DFT results

[harmonic transition-state theory on RPBE//rev-vdW-DF2] CCN(ads) → CN(ads) + C(ads) on Ru(10-15): log₁₀ of the forward rate constant kf (s⁻¹) at 200 °C = 2.5, log₁₀ of the forward rate constant kf (s⁻¹) at 300 °C = 4.3, log₁₀ of the forward rate constant kf (s⁻¹) at 400 °C = 5.6, lg(k_rev/s⁻¹) at 300 °C, site-normalised, unit coverages = -1.7
[harmonic transition-state theory on rev-vdW-DF2] the reaction Al(CH3)2* + MoO2Cl2* → Al(CH3)2Cl* + MoO2Cl* on Mo(111) (remark: this method missed its lab check on barriers; a lower minimum lies just before the saddle): log10(kf/s⁻¹) at 200 °C, per site at unit coverages = 12.6, log10(kf/s⁻¹) at 300 °C, per site at unit coverages = 12.5, log10(kf/s⁻¹) at 400 °C, per site at unit coverages = 12.5